Computed values

r2SCAN-D4//ωB97X-D3(BJ) gives the gas-phase dissociative electron attachment e⁻ + tBu-amd → (CH3)3CNCNC(CH3)3⁻ (as loosely held pieces) + CH3 (parent molecule: the neutral radical of the N,N'-di-tert-butylacetamidinato ligand) (remark: not checked against measurements) a thermodynamic threshold energy at 0 K of 0.63 eV.